Formula & Symmetry & Theory & Computed direct gap E$_g$^dir [eV] \\
\hline
TcOF2 & Pnna & hybrid DFT (HSE06) & 2.56 \\